{"compound": "K2LiGaF6", "space_group": "Fm-3m, no. 225", "system": "at 7.5 GPa", "method": "vdW-DF3-opt2", "mean electron effective mass [electron masses]": 0.72}